Computed values

compound; symmetry; system; functional; result
tetragonal TiTaW3Cd; P4/nmm, #129; -; GGA-PBEsol; "shear modulus G 90 GPa; modulus of elasticity 232 GPa"
orthorhombic Rb2LiAlAs2; Ibam, #72; start: r²SCAN; G0W0 from r²SCAN; "minimum direct G0W0 band gap (r2SCAN starting point) 3.08 eV; direct QP gap minus fundamental QP gap (G_0W_0 from r2SCAN) 0.13 eV"
monoclinic Hf4PbC3Bi; P2/m, #10; -; r²SCAN; net magnetization 0.00 μ_B/atom
monoclinic BiAsO3; P2_1/c, #14; substitutional Ge impurity at the As site; the study of a defect (r²SCAN+rVV10, against HSE06's band edges, with one trapped carrier's self-interaction removed); dopant formation energy at mid-gap 1.20 eV
orthorhombic Ca5Pb2O8; Immm, #71; (103)-oriented surface; r²SCAN; γ_surf 0.99 J/m^2
triclinic Nb4O9(O2); P1, #1; -; r²SCAN; bulk modulus B0 117 GPa
orthorhombic MgBeSe2; Pna2_1, #33; -; the study of doping limits (r²SCAN+rVV10, against HSE06's band edges); "E_pin(p-type) − E_VBM -0.16 eV; E_CBM − E_pin for n-type doping 0.95 eV"
RbCa23Zr3TaO32; Amm2; -; r²SCAN0; volume per atom 14.6 Å^3/atom